Task: estimate the rev-vdW-DF2 on r2SCAN+rVV10 geometries result for one H2O molecule in Nb2O5 in non-crystalline form (remark: not checked against measurements; a learned potential made the glass; for the intact gas, which may also react with the glass; in some cells counted from a lower form of the glass).
Answer: binding energy at the deepest site in the host (free gas as zero, negative if bound, median across 5 cells) -1.10 eV

Task: estimate the r2SCAN+rVV10 result for one Ne atom in Ta2O5 in non-crystalline form (remark: not checked against measurements; a learned potential made the glass).
Answer: binding energy at the deepest site in the host (free gas as zero, negative if bound, median across 5 cells) -0.13 eV and zero-point-corrected solution energy at the lowest-energy site (gas-phase reference, negative when bound, median over 5 cells) -0.11 eV

Q: What does rev-vdW-DF2 on r2SCAN+rVV10 geometries give for one H2O molecule in ZrSiO4 in non-crystalline form (remark: not checked against measurements; a learned potential made the glass; for the intact gas, which may also react with the glass)?
A: The binding energy at the deepest site in the host (free gas as zero, negative if bound, median across 5 cells) is -1.06 eV.

Task: estimate the rev-vdW-DF2 on r2SCAN+rVV10 geometries result for one He atom in amorphous As2Se3 (remark: not checked against measurements; a learned potential made the glass).
Answer: binding energy at the deepest site in the host (free gas as zero, negative if bound, median across 5 cells) 0.02 eV